First-principles data

We ran DFT-LDA on the (1 1 0) surface of Cu4Si [I4/m] (4.0 Å film) and found that its density of states within about 0.2 eV of the Fermi energy is 0.481 states/eV per atom.